Simulation summary

Crystal; Symmetry; System; Method; Remark; Principal ³³S hyperfine value (smallest in size) [MHz]; Principal ³³S hyperfine value (middle in size) [MHz]; Principal ³³S hyperfine value (largest in size) [MHz]
monoclinic HfO2; P21/c; S on O's site next to S on O's site, charge +1, spin 1/2, on the O site with 3 Hf at a mean 2.08 Å and the O site with 3 Hf at a mean 2.08 Å, about C1 symmetry, nucleus: S with 4 Hf at 2.40 to 3.08 Å and 1 S at 2.54 Å, part of the defect, 2.54 Å from the atom with the most spin; hybrid DFT (HSE06); "this charge is never the stable one; the isotropic part lacks core polarization"; 60.2; 60.4; 144